DFT results

An O atom (bonded to 2 Ga and 1 Zn at 1.86 to 1.98 Å) in a-InGaZnO₄ (cooling rate 3 K/ps) (pristine structure from quench run 4) was studied in r2SCAN meta-GGA (remark: such values missed their lab check; a learned potential made the glass), where its quadrupole coupling C_Q of ¹⁷O equals 5.08 MHz and its field-gradient asymmetry η equals 0.49.

An O atom (bonded to 2 In and 2 Zn at 2.04 to 2.13 Å) (the lower in coupling of 2 such) in amorphous In-Zn-O with In:Zn = 1:2 (pristine structure from quench run 2) was studied in r2SCAN meta-GGA (remark: such values missed their lab check; a learned potential made the glass), where its quadrupole coupling C_Q of ¹⁷O equals 0.80 MHz and its field-gradient asymmetry η equals 0.80.

An O atom (bonded to 3 In; 3.68 Å from the defect) at an O vacancy (charge +2; the missing O was bonded to 2 In and 1 Ga; nearest metals Ga at 1.9 Å, In at 2.2 Å, In at 2.2 Å, In at 3.4 Å and In at 3.8 Å) in a-In–Ga–Zn–O with cation ratio In:Ga:Zn = 3:1:1 was studied in HSE06 on r2SCAN geometries (remark: such values missed their lab check; a learned potential made the glass; includes a lasting rearrangement of the glass), where its quadrupole coupling C_Q of ¹⁷O equals 4.31 MHz.

Within LAK on r2SCAN geometries, an O atom (bonded to 3 In; to 4 In without the defect; 3.25 Å from the defect) at an O vacancy holding two H (charge +2; as one H on metal and a hydroxyl; the missing O was bonded to 4 In; nearest metals In at 2.1 Å, In at 2.2 Å, In at 2.3 Å, In at 2.7 Å and In at 3.6 Å) in amorphous In-Ga-Zn oxide (In:Ga:Zn = 4:1:1) (remark: such values missed their lab check; a learned potential made the glass; includes a lasting rearrangement of the glass) is found to have a quadrupole coupling C_Q of ¹⁷O of 4.13 MHz.

Within r2SCAN meta-GGA, an O atom (bonded to 4 In; to 3 In and 1 Zn without the defect; 3.39 Å from the defect) at an O vacancy holding one H (charge -1; as H on metal; the missing O was bonded to 2 In and 2 Zn; nearest metals In at 1.6 Å, In at 1.9 Å, In at 2.5 Å, Zn at 2.5 Å and Zn at 2.8 Å) in a-In–Ga–Zn–O with cation ratio In:Ga:Zn = 5:1:6 (remark: such values missed their lab check; a learned potential made the glass; it may ionize in a larger cell; metals trap two of the electrons, and in HSE06 such forms are almost never as stable as charge +1; includes a lasting rearrangement of the glass) is found to have a quadrupole coupling C_Q of ¹⁷O of -2.54 MHz and a field-gradient asymmetry η of 0.10.

An O atom (bonded to 2 In and 1 Zn; 3.16 Å from the defect) at interstitial H (charge -1; as a hydroxyl; nearest metals In at 2.5 Å, Zn at 2.5 Å, In at 2.6 Å, In at 2.6 Å and Zn at 2.7 Å) in a-In–Ga–Zn–O with cation ratio In:Ga:Zn = 2:1:1 was studied in LAK on r2SCAN geometries (remark: such values missed their lab check; a learned potential made the glass; metals trap two of the electrons, and in HSE06 such forms are almost never as stable as charge +1), where its quadrupole coupling C_Q of ¹⁷O equals 3.68 MHz.

An O atom (bonded to 2 In and 1 Ga at 1.84 to 2.11 Å) in amorphous In-Ga-O with In:Ga = 3:1 (pristine structure from quench run 4) was studied in LAK on r2SCAN geometries (remark: such values missed their lab check; a learned potential made the glass), where its quadrupole coupling C_Q of ¹⁷O equals 4.17 MHz.

Within HSE06 on r2SCAN geometries, an O atom (bonded to 2 In, 1 Ga and 1 Zn at 1.89 to 2.15 Å) in a-In–Ga–Zn–O with cation ratio In:Ga:Zn = 2:2:1 (pristine structure from quench run 5) (remark: such values missed their lab check; a learned potential made the glass) is found to have a quadrupole coupling C_Q of ¹⁷O of -2.71 MHz.

Within r2SCAN meta-GGA, an O atom (neighbours Zn at 1.88 Å (which has 5 O), Ga at 1.89 Å (4 O), Zn at 1.92 Å (4 O); 2.42 Å from the defect) at interstitial H (charge -1; as H on metal; nearest metals Ga at 1.6 Å, Zn at 1.9 Å, Ga at 2.5 Å, Zn at 3.2 Å and Zn at 3.5 Å) in amorphous In-Ga-Zn oxide (In:Ga:Zn = 1:3:6) (remark: such values missed their lab check; a learned potential made the glass; usually not the lowest form at this charge) is found to have a quadrupole coupling C_Q of ¹⁷O of 3.63 MHz and a field-gradient asymmetry η of 0.07.

Within LAK on r2SCAN geometries, an O atom (bonded to 2 In, 1 Ga and 1 Zn at 1.90 to 2.37 Å) in a-In–Ga–Zn–O with cation ratio In:Ga:Zn = 4:2:3 (pristine structure from quench run 3) (remark: such values missed their lab check; a learned potential made the glass) is found to have a quadrupole coupling C_Q of ¹⁷O of 1.96 MHz.

An O atom (bonded to 2 Ga and 1 Zn; 3.92 Å from the defect) at an O vacancy holding one H (charge +1; as H on metal; the missing O was bonded to 1 In and 2 Ga; nearest metals Ga at 1.8 Å, In at 1.9 Å, Ga at 2.2 Å, Ga at 3.6 Å and Ga at 3.7 Å) in amorphous In-Ga-Zn oxide (In:Ga:Zn = 1:2:1) was studied in LAK on r2SCAN geometries (remark: such values missed their lab check; a learned potential made the glass; includes a lasting rearrangement of the glass), where its quadrupole coupling C_Q of ¹⁷O equals 3.83 MHz.

Within r2SCAN meta-GGA, an O atom (of a hydroxyl; neighbours In at 2.16 Å (which has 6 O), In at 2.31 Å (6 O); H at 0.969 Å; 0.97 Å from the defect) at interstitial H (charge +1; as a hydroxyl; nearest metals In at 2.6 Å, In at 2.7 Å, Zn at 2.7 Å, Zn at 2.8 Å and Zn at 3.0 Å) in a-In–Ga–Zn–O with cation ratio In:Ga:Zn = 2:1:2 (remark: such values missed their lab check; a learned potential made the glass) is found to have a quadrupole coupling C_Q of ¹⁷O of -6.64 MHz and a field-gradient asymmetry η of 0.18.